Simulation summary

rhombohedral Sc2Ti3Co9Al5 (space group R3m, #160) by DFT-PBE -> V/N 13.2 Å^3/atom
Li2MgSnS4 (space group Pna21) by DFT-r2SCAN -> V/N 22.3 Å^3/atom
Li10Zn2O7 (space group I-4m2) by DFT-r2SCAN -> V/N 8.8 Å^3/atom
tetragonal Sr2Mn2As2O (space group P-4m2, #115) by DFT-r2SCAN -> density ρ 4.96 g/cm^3, decomposition energy ΔE_d (compound minus competing phases) 71 meV per atom, cohesion energy 4.10 eV/atom
ScZrRh6Be (space group F-43m) by DFT-r2SCAN -> G 92 GPa, E 240 GPa
tetragonal ZnIn2SiP4 (space group I-42m, #121) by r2SCAN+rVV10 -> formation energy -0.34 eV/atom
monoclinic Zr4I5Br3 (space group Pm, #6) by HSEsol -> V/N 30.3 Å^3/atom
KVO2 (space group Pbca) by r2SCAN+U -> V/N 15.9 Å^3/atom
Ba2MnRhO6 (space group Fm-3m) by r2SCAN+U -> K_0 116 GPa
orthorhombic YTh2SiN5 (space group Pna2_1, #33), gap: G0W0, wavelength: 589, thickness: 500 by r2SCAN with independent particles and G0W0's gap, at long wavelengths -> independent-particle refractive index in the long-wavelength limit 2.64, independent-particle birefringence Δn in the long-wavelength limit 0.024
CaLa3Bi2 (space group Immm) by DFT-r2SCAN -> net spin moment 0.19 μB per atom
monoclinic NaHF(BF4) (space group Cc, #9) by DFT-r2SCAN -> V/N 11.7 Å^3/atom